DFT-r2SCAN run on Hf5Sc3In (space group Fmm2) finished: theoretical density = 9.317 g cm⁻³, mean distance to the closest neighbouring atom = 3.122 angstrom, cell length a = 4.392 angstrom, b-axis length = 13.61 angstrom, cell parameter along the c axis = 13.63 angstrom, Sc–neighbour distance averaged over the 12 closest atoms = 3.182 angstrom
DFT-r2SCAN run on silver aluminum selenide (space group Pmn2₁) finished: theoretical density = 4.881 g cm⁻³, mean distance to the closest neighbouring atom = 2.404 angstrom, cell length a = 4.052 angstrom, b-axis length = 8.396 angstrom, cell parameter along the c axis = 5.855 angstrom, Se–neighbour distance averaged over the 4 closest atoms = 2.538 angstrom [expt.: AgAlSe2 (chalcopyrite, I-42d): density = 5.07 g/cm³ (X-ray)]
DFT-r2SCAN run on As₃BN₄ (space group P-43m) finished: theoretical density = 5.112 g cm⁻³, mean distance to the closest neighbouring atom = 1.770 angstrom, cell length a = 4.559 angstrom, avg. NN distance at the As site (4 neighbors) = 2.159 angstrom
DFT-r2SCAN run on CsTl₂NbSe₄ (space group I-42m) finished: theoretical density = 5.686 g cm⁻³, mean distance to the closest neighbouring atom = 2.767 angstrom, cell length a = 7.971 angstrom, cell parameter along the c axis = 8.737 angstrom, avg. NN distance at the Cs site (14 neighbors) = 3.907 angstrom
DFT-r2SCAN run on Hf₃NbRu₂Zn₂ (space group I4mm) finished: theoretical density = 11.78 g cm⁻³, mean distance to the closest neighbouring atom = 2.781 angstrom, cell length a = 4.546 angstrom, cell parameter along the c axis = 13.11 angstrom, Hf–neighbour distance averaged over the 8 closest atoms = 2.808 angstrom, Nb–neighbour distance averaged over the 8 closest atoms = 2.788 angstrom
DFT-HSE06 run on HgInBr (space group F-43m) finished: theoretical density = 5.924 g cm⁻³, mean distance to the closest neighbouring atom = 3.301 angstrom, cell length a = 7.624 angstrom, avg. NN distance at the Br site (4 neighbors) = 3.301 angstrom
DFT-r2SCAN run on La2AlTe (space group P4/mmm) finished: theoretical density = 5.313 g cm⁻³, mean distance to the closest neighbouring atom = 3.228 angstrom, cell length a = 4.575 angstrom, cell parameter along the c axis = 6.456 angstrom, avg. NN distance at the Al site (6 neighbors) = 3.233 angstrom
r²SCAN+rVV10 run on ordered Sn₀.₅Ge₀.₅Te (space group Pm) finished: theoretical density = 5.569 g cm⁻³, mean distance to the closest neighbouring atom = 2.798 angstrom, Ge–neighbour distance averaged over the 3 closest atoms = 2.762 angstrom, Sn–neighbour distance averaged over the 3 closest atoms = 2.936 angstrom
DFT-r2SCAN run on Y₄AsBi₃ (space group Cmmm) finished: theoretical density = 7.370 g cm⁻³, mean distance to the closest neighbouring atom = 3.052 angstrom, cell length a = 8.791 angstrom, b-axis length = 12.40 angstrom, cell parameter along the c axis = 4.371 angstrom, Bi–neighbour distance averaged over the 6 closest atoms = 3.133 angstrom
DFT-r2SCAN run on TaV₂N₃ (space group R32) finished: theoretical density = 9.633 g cm⁻³, mean distance to the closest neighbouring atom = 2.100 angstrom, cell length a = 4.873 angstrom, cell parameter along the c axis = 8.169 angstrom, avg. NN distance at the V site (6 neighbors) = 2.117 angstrom
DFT-r2SCAN run on Sc₄TiNbIn₆ (space group I4/mmm) finished: theoretical density = 6.634 g cm⁻³, mean distance to the closest neighbouring atom = 3.062 angstrom, cell length a = 4.377 angstrom, cell parameter along the c axis = 26.38 angstrom, avg. NN distance at the Nb site (12 neighbors) = 3.051 angstrom
DFT-r2SCAN run on Ag₂CdSnS₂Se₂ (space group Fmm2) finished: theoretical density = 5.294 g cm⁻³, mean distance to the closest neighbouring atom = 2.506 angstrom, cell length a = 8.201 angstrom, b-axis length = 8.413 angstrom, cell parameter along the c axis = 12.16 angstrom, avg. NN distance at the Sn site (4 neighbors) = 2.493 angstrom